DFT results

compound  system  functional  remark  Bader charge of Al (ground state) [e]  Bader charge of Al (with the core hole, counting its charge) [e]
amorphous Al2O3 with 7.2 OH per nm²  surface Al atom (bonded to 5 O, and to O of the adsorbate; 1.9 Å below the adsorbate-free surface's top heavy atom) beside intact adsorbed acetone, coverage 0.90 per nm²  r²SCAN on r²SCAN+rVV10 geometries  one small patch, and a learned potential made the glass; the surface is metastable, as it has a lower form  2.53  2.98
AlN(0001) surface with three F atoms per four surface Al atoms  surface Al atom (bonded to 3 N, and to Cl of the adsorbate; 1.7 Å below the adsorbate-free surface's top heavy atom) beside reacted HCl (split into Cl (on Al) and H (on F)), coverage 1.00 × 10¹⁴ cm⁻²  r²SCAN on r²SCAN+rVV10 geometries  the slab has an unscreened polarization field; other products may be lower  2.40  2.64